Computed values

| Formula | Symmetry | System | Theory | Remark | Result |
|---|---|---|---|---|---|
| the reaction TiI4* + SiI3* → TiI3* + SiI4* on Si-terminated C54-TiSi2(111) | - | - | RPBE//rev-vdW-DF2 | close to its periodic image, so may depend on the cell's size | activation energy relative to the separately adsorbed reactants 0.88 eV |
| bare MgO (100) substrate | - | surface Mg atom (bonded to 4 O, and to 2 F of the adsorbate; 0.2 Å above the adsorbate-free surface's top heavy atom) beside reacted F2 (split into 2 × F (on Mg)), 0.71 nm⁻² coverage | PBEsol ΔSCF on r2SCAN+rVV10 geometries | its lab check passed, but had no case like this; other products may be lower | Mg 2p3/2 BE shift from the substrate signal 0.97 eV |
| perovskite CaZrO3 | - | (111) film at -2% biaxial strain, space group P21/c | DD-PBE0 on r2SCAN+rVV10 geometries | not checked against measurements | calculated band-gap energy 6.0 eV |
| Ru(10$\bar{1}$1) with adsorbed CHCCHCCCHCO | - | - | rev-vdW-DF2 | - | net charge of the adsorbed species by Bader analysis -1.53 e; Δφ on adsorption at 0.93 nm² per adsorbate -0.58 eV; highest harmonic vibrational frequency of the adsorbate 3030 cm-1 |
| an As dangling bond (backed by one As, one Ga and one In) with added Cl near the interface of Al2O3 on As-terminated In0.5Ga0.5As(001) | - | 0.9 Å into the In0.5Ga0.5As from interface 1, the upper As-terminated (001) face of In0.5Ga0.5As against Al2O3 | TASK | one site in one model; one charge is only metastable; a lower structure may be missing; the passivant doesn't stay bonded at the defect; the defect moves or rebonds away from this site; a nearby site is lower; a lower state of another sort isn't counted; the same calculation in HSE06 missed its lab check | (0/-1) charge transition level above the VBM of In$_{0.5}$Ga$_{0.5}$As -0.68 eV |
| clean Cu(111) surface | - | bis(cyclopentadienyl)cobalt adsorbed on a full inhibitor layer of butanethiol (bound by BuSH → C4H9S* + ½ H2; 6.1 per nm²), less one molecule per cell,, in-plane cell area 1.48 nm², pressure of the gas 10 Pa | transition-state theory on optB88-vdW//r2SCAN+rVV10 | not checked against measurements; with estimated vibrations | base-10 logarithm of the equilibrium fractional coverage of the intact adsorbate at 250 °C, without reactions -6.6 |
| Co at the coincidence-lattice interface between Rh(111) and Si-terminated 3C-SiC(111) | - | 0.75 nm² of interface per solute atom, surface cell ratio 4:3, relative rotation 30°, residual SiC strain 0.7% / 0.7% | DFT-r2SCAN | not checked against measurements; an idealized interface, with no sites tried inside the SiC; may not be fully relaxed; the conductor would break within itself first; includes a transfer of charge that parted faces wouldn't have | E$_{seg}$^FS, solute from a bulk substitutional site in Rh to the SiC fracture surface (negative = binding) 0.36 eV |
| amorphous InGaZnO4 (cooled at 3 K/ps) | - | O atom (bonded to 3 In and 1 Zn; 3.54 Å from the defect) at an O vacancy (charge 0; the missing O was bonded to 2 In and 1 Ga; nearest metals Ga at 1.6 Å, In at 1.8 Å, In at 2.4 Å, Ga at 3.3 Å and Zn at 3.4 Å) | DFT-r2SCAN | such values missed their lab check; a learned potential made the glass | ¹⁷O QCC (C_Q) -2.52 MHz; electric-field-gradient (EFG) asymmetry η 0.78 |
| amorphous MoO$_3$ with 4.1 OH/nm² (model of the native oxide on Mo) | - | reaction O-H* + MoO2Br2 → O-MoO2Br* + HBr, in-plane cell area 1.46 nm², pressure of the gas 10 Pa | transition-state theory on rev-vdW-DF2//r2SCAN+rVV10 | this method missed its lab check on sticking probabilities; an upper limit; from a constrained structure, not a true saddle; one patch of a glass that a learned potential made; with estimated vibrations | Arrhenius activation energy referenced to the adsorbed state at 250 °C 0.94 eV; log10(k/s⁻¹) from the adsorbed state at 250 °C 3.7; log10 of the reactive sticking coefficient at 250 °C -7.4 |
| gas-phase reaction GeCp2 + H2O → GeCp(OH) + CpH | - | - | CCSD(T)//PBE0-D3(BJ) | not checked against measurements; the barrier from the reactants' complex may be much higher | Δ‡H (one step, 298 K, from separated reactants) 59.4 kJ mol⁻¹ |
| t-phase (P42/nmc) ZrO$_2$ with an uncompensated O-vacancy concentration of 3.12% of O sites | - | variable-cell relaxation to zero stress, Zr$_{32}$O$_{62}$ supercell | r2SCAN+rVV10 | not checked against measurements | tr(ε$_∞$)/3 5.58 |
| amorphous Ga-Zn oxide (Ga:Zn = 1:1) | - | Ga atom (neighbours O at 1.84, 1.85, 1.87 and 1.87 Å; nearest metal Ga at 2.89 Å; 4.46 Å from the defect) at an O vacancy (charge +1; the missing O was bonded to 3 Ga; nearest metals Ga at 1.9 Å, Ga at 2.3 Å, Zn at 2.8 Å, Ga at 3.0 Å and Zn at 3.4 Å) | LAK on r2SCAN geometries | not checked against measurements; a learned potential made the glass; the isotropic part lacks core polarization; this form is never the stable one in HSE06 | A$_{iso}$(⁶⁹Ga) 63.4 MHz; principal hyperfine parameter A$_{ii}$(⁶⁹Ga), smallest by absolute value 60.9 MHz; gallium-69 principal hyperfine parameter A of intermediate magnitude 60.9 MHz; largest-magnitude principal component of the gallium-69 hyperfine interaction 68.4 MHz |
| neutral hydrolysis of the B–O bond of the borosilicate glass model cluster B(OH)$_2$–OSi(OH)$_3$ in water | - | model with 3 extra explicit waters, reacting associatively in pure water | LC-ωPBE-D3(BJ)/SMD//B3LYP-D4 | this method missed its lab check | product-complex free energy at 25 °C, referenced to the free reactants 15.2 kJ mol⁻¹ |
| process VOCl$_2$(g) + e⁻ → VCl$_2$(g) + O⁺(g) + 2e⁻ | - | - | CCSD(T)//ωB97X-D3(BJ) | not checked against measurements; a large triples correction | reaction threshold energy from thermochemistry at 0 K 19.57 eV |
| amorphous In2O3 | - | O atom (bonded to 4 In; 3.06 Å from the defect) (the higher in shift of 2 such) at an O vacancy holding two H (charge 0; as two H on metals; the missing O was bonded to 4 In; nearest metals In at 2.1 Å, In at 2.4 Å, In at 2.7 Å, In at 2.8 Å and In at 3.5 Å) | DFT-r2SCAN | not checked against measurements; a learned potential made the glass; includes a lasting rearrangement of the glass; with the core hole its sign may differ | O 1s XPS binding energy shift (initial-state approximation) referenced to the mean of all O sites in the defect-free film 0.81 eV; initial-state ΔBE(O 1s) vs. the same atom without the defect 0.16 eV |
| HfO$_2$ (hafnium oxide) | Pca2$_1$ | Al at the Hf position, charge 0, spin 1/2, about C1 symmetry, nucleus: O with 1 Al at 1.98 Å and 2 Hf at 2.04 to 2.15 Å, 2.45 Å from the atom with the most spin | DFT-HSE06 | a lower, rearranged state exists; the electron may be partly the host's own | ¹⁷O isotropic hyperfine coupling constant -20.3 MHz; ¹⁷O axial hyperfine parameter b with A∥ = a + 2b -17.9 MHz; nuclear quadrupole coupling constant of ¹⁷O -1.46 MHz; EFG asymmetry (V$_{xx}$ − V$_{yy}$)/V$_{zz}$ 0.50; Voronoi spin population of the atom 0.103 electrons; site-projected net spin of s character (PAW sphere) 0.003 electrons |
| amorphous Al$_2$O$_3$ surface with an OH density of 7.2 nm⁻² | - | phenylphosphonic acid adsorbed, supercell area of 1.11 nm² | transition-state theory on rev-vdW-DF2//r2SCAN+rVV10 | not checked against measurements; includes a surface proton's move; one patch of a glass that a learned potential made; the slab has a lower form | Arrhenius desorption activation energy of the intact molecule at 250 °C 2.30 eV; log10(k$_{des}$/s⁻¹) for molecular desorption at 150 °C -6.8; log10(k$_{des}$/s⁻¹) for molecular desorption at 250 °C -1.6; log10(k$_{des}$/s⁻¹) for molecular desorption at 350 °C 2.0; log10(k$_{des}$/s⁻¹) for molecular desorption at 450 °C 4.5 |
| the aqueous cleavage of the Si-O bond of Si(OSiH3)3-OH (a cluster model of SiO2) by two HF | - | 3 further explicit waters, etchant at 1 mol/L, its parts already together, associative path | ωB97M-V/SMD//B3LYP-D4 | this method missed its lab check; the change with temperature is unreliable | maximum Gibbs energy rise from the reactants or any minimum to a later transition state at 80 °C 77.5 kJ mol⁻¹; per-bond log10 TST rate (rate in s⁻¹) for 1 M preassociated etchant at T = 80 °C 1.4 |
| clean m-ZrO$_2$($\bar{1}$11) | - | reaction Zr(Me2amd)* + H(Me2amd)(g) → Zr(Me2amd)2* + H* (on O) (Me2amd = N,N'-dimethylacetamidinate) at a top Zr atom (originally bonded to 6 O), cell area 1.33 nm² | r2SCAN+rVV10 | not checked against measurements; a state may be metastable | ΔE$_{uptake}$ of the ligand -0.91 eV |
| (32$\bar{5}$2) twin in WC-type MoP | - | - | DFT-r2SCAN | not checked against measurements | GBE (grain boundary energy) 1.686 J/m^2; BFV (boundary free volume per unit area) 0.22 Å |
| gas-phase reaction SbMe2F → SbMe2 + F | - | - | ωB97M-V//PBE0-D3(BJ) | - | bond-breaking enthalpy at 298 K 457.5 kJ mol⁻¹; ΔG$_{rxn}$ at 298 K and 1 bar 418 kJ mol⁻¹; ΔG$_{rxn}$ at 500 K and 1 bar 391 kJ mol⁻¹; ΔG$_{rxn}$ at 700 K and 1 bar 365 kJ mol⁻¹ |
| Si(100)-(2×1), with one H on each dimer atom | - | reaction Si-H* + SiMe3(NMe2) → Si-NMe2* + SiHMe3 (SiMe3(NMe2) = (dimethylamino)trimethylsilane), 1.18 nm² cell | optB88-vdW//r2SCAN+rVV10 | not checked against measurements | ΔE$_{rxn}$ (separated reactants → adsorbed products) -0.48 eV; reaction energy between isolated reactants and isolated products -0.11 eV; byproduct desorption energy, E$_{des}$ 0.37 eV |
| N atom elimination from CH$_2$CN upon gas-phase electron capture to leave the CH$_2$C⁻ anion | - | parent molecule: cyanomethyl radical | ωB97M-V//ωB97X-D3(BJ) | not checked against measurements | reaction threshold energy from thermochemistry at 0 K 5.95 eV |
| gaseous MoMe6 | - | name: hexamethylmolybdenum | binary-encounter-Bethe (BEB) theory on Hartree-Fock orbitals with an ωB97M-V threshold | not checked against measurements; Hartree-Fock's electronic state may differ from DFT's | maximum total electron-impact ionization cross section 23.5 Å²; electron energy E$_{max}$ at peak ionization cross section 72 eV |